Task: estimate the r2SCAN meta-GGA result for the 48 In atoms in amorphous In-Ga-Zn oxide (In:Ga:Zn = 4:1:1) (defect-free, quenched sample 5) (remark: not checked against measurements; a learned potential made the glass).
Answer: standard deviation over atoms of the initial-state In 1s shift 0.29 eV, lowest initial-state In 1s binding-energy shift (relative to their mean) -0.61 eV and highest initial-state In 1s binding-energy shift (relative to their mean) 0.67 eV